DFT results

HfV6Ge6 in P6/mmm; r2SCAN; d_NN(V–Ge) 2.56 Å; d_NN(Hf–Ge) 2.83 Å
tetragonal La4RuZn3 in I4/mmm; r2SCAN; d_NN(La–Ru) 3.15 Å; d_NN(La–Zn) 3.15 Å
hexagonal V4ZnAlN2 in P-6m2; r2SCAN; d_NN(V–N) 1.99 Å; d_NN(V–Zn) 2.72 Å; d_NN(V–Al) 2.73 Å
monoclinic Ca3Ga4Ge2 in C2/m; r2SCAN; nearest-neighbour Ga–Ga distance 2.41 Å; d_NN(Ga–Ge) 2.46 Å; d_NN(Ca–Ga) 3.10 Å
Mg3Cu4 in I4/mmm; r2SCAN; nearest-neighbour Cu–Cu distance 2.47 Å; d_NN(Mg–Cu) 2.70 Å
Ra2CuCl6 in P21/c; r2SCAN+U+rVV10; d_NN(Cu–Cl) 2.30 Å; d_NN(Ra–Cl) 3.19 Å
BaBi2As2 in R-3m; r2SCAN+rVV10; d_NN(Bi–As) 2.90 Å; d_NN(Ba–As) 3.35 Å
hexagonal TcRu in P-6m2; r2SCAN; d_NN(Tc–Ru) 2.67 Å
cubic PdAgZn4 in F-43m; r2SCAN; nearest-neighbour Zn–Zn distance 2.48 Å; d_NN(Ag–Zn) 2.91 Å; d_NN(Pd–Zn) 2.91 Å
rhombohedral V3Fe4 in R-3; r2SCAN; d_NN(V–Fe) 2.51 Å; nearest-neighbour Fe–Fe distance 2.53 Å
Y2Rh4Ga3Al in P-4m2; r2SCAN; d_NN(Rh–Ga) 2.43 Å; d_NN(Rh–Al) 2.47 Å; d_NN(Y–Rh) 3.15 Å
monoclinic C4H14MgN2O10P2 in P21; r2SCAN+rVV10; d_NN(Mg–O) 2.03 Å
triclinic C18H22N4O4 in P-1; r2SCAN+rVV10; d_NN(H–O) 1.03 Å; d_NN(C–H) 1.08 Å; d_NN(C–O) 1.22 Å; nearest-neighbour N–N distance 1.25 Å; d_NN(C–N) 1.34 Å; nearest-neighbour C–C distance 1.38 Å
tetragonal Rh4Ir5 in I4/mmm; r2SCAN; d_NN(Rh–Ir) 2.68 Å
monoclinic LaTaON2 in P21/c; r2SCAN; d_NN(Ta–N) 1.98 Å; d_NN(Ta–O) 2.13 Å; d_NN(La–O) 2.44 Å; d_NN(La–N) 2.49 Å
orthorhombic Eu(TeO3)Br in Pnma; r2SCAN; d_NN(Te–O) 1.86 Å; d_NN(Eu–O) 2.23 Å; d_NN(Eu–Br) 2.99 Å